Computed values

With PBE0-D3(BJ)//ωB97X-D3(BJ), we obtain for the gas-phase dissociative electron attachment e⁻ + Ge(OH)(dmamp) → Ge(dmamp)⁻ (rearranged) + OH (dmamp: 1-dimethylamino-2-methyl-2-propoxo) (remark: not checked against measurements) a thermochemical threshold energy at 0 K of 4.09 eV.
With r2SCAN meta-GGA, we obtain for an O atom (of a hydroxyl; neighbours Zn at 1.97 Å (which has 4 O), Zn at 2.05 Å (5 O); H at 0.965 Å; 0.96 Å from the defect) at interstitial H (charge -1; as a hydroxyl; nearest metals Zn at 2.3 Å, Zn at 2.5 Å, Ga at 2.6 Å, Zn at 2.6 Å and Ga at 2.7 Å) in amorphous InGaZnO4 (a-InGaZnO4) (remark: such values missed their lab check; a learned potential made the glass; metals trap two of the electrons, and in HSE06 such forms are almost never as stable as charge +1) a quadrupole coupling C_Q of ¹⁷O of -6.88 MHz and a field-gradient asymmetry η of 0.80.
Calculations on the aqueous reaction B(OH)3 + H2O2 → H2O + B(OH)2(OOH) (undissociated molecules at 1 mol/L in pure water, no explicit solvent) with PBE0-D3(BJ)/SMD//B3LYP-D4 (remark: checked against only a few measurements) yield a Gibbs energy of reaction at 25 °C of 17.2 kJ/mol.
With r²SCAN+rVV10, we obtain for wurtzite-type GaN with scandium substituted on 41.7% of the cation sites ((0001) film, -1% biaxial strain, one Ga28Sc20N48 SQS) a mean Bader charge of Ga of 1.64 e, a mean Bader charge of Sc of 1.88 e and a mean Bader charge of N of -1.74 e.